Ta4Re2MoIr [Pmmm] by r²SCAN (remark: doubtful: the cell and its end members may not have kept one structure) -> alloy formation enthalpy from the Pmmm parent compounds Ta<sub>4</sub>Mo<sub>3</sub>Ir and Ta<sub>4</sub>Re<sub>3</sub>Ir -21.56 meV per atom
IrMo<sub>2</sub>ReTa<sub>4</sub> [Pmmm] by vdW-DF3-opt1 (remark: doubtful: it includes the strain energy of another functional's geometry) -> alloy formation enthalpy from the Pmmm parent compounds Ta<sub>4</sub>Mo<sub>3</sub>Ir and Ta<sub>4</sub>Re<sub>3</sub>Ir -36.03 meV per atom